Computed values

1. Al6As5P [#8]: DFT-LDA energy of mixing from AlAs and AlP in the F-43m structure 2.338 meV/atom, hole mass (harmonic mean over directions) 0.256 m_e
2. MnCdAl4O8 [#216]: LDA+U hole mass (harmonic mean over directions) 1.162 m_e, largest spin moment on one atom 4.583 μB
3. LaYAu2Ge2 [#44]: PET-OMAD-S (machine-learned potential) formation energy -0.89 eV/atom
4. Cs2MgCrH6 [#164], neutral Vac_Cs center, 30-atom cell: DFT (PBEsol) calculated widest gap near the Fermi level 0.998 eV, calculated gap between filled and empty levels 0.000 eV
5. B20 PdAl: r2SCAN+SOC density of states within about 0.4 eV of the Fermi level 0.260 states/eV per atom
6. AlB2-type HfB2 [P6/mmm], (10-11) surface, 6.4 Å film: DFT (PBEsol) calculated band gap 0.00 eV; vs measured: bulk HfB2 (P6/mmm): band gap 0 eV (a metal, no gap)
7. Bi2InSe4Cl [C2/m], neutral Bi vacancy, 24-atom cell, from the pure elements: r2SCAN meta-GGA formation energy 3.67 eV
8. Na9Ag3Sb4O16 [#3]: HSE06 hybrid DFT hole mass (harmonic mean over directions) 2.085 m_e